According to r²SCAN, Bi3CaO6 (space group R-3) has a spectral width of the hyperbolic regime of 1.14 eV and an average interband ε₂ between 800 and 2500 nm of 1.1.
According to r²SCAN, In6Mg6La (space group Immm) has a spectral width of the hyperbolic regime of 0.00 eV and an average interband ε₂ between 800 and 2500 nm of 61.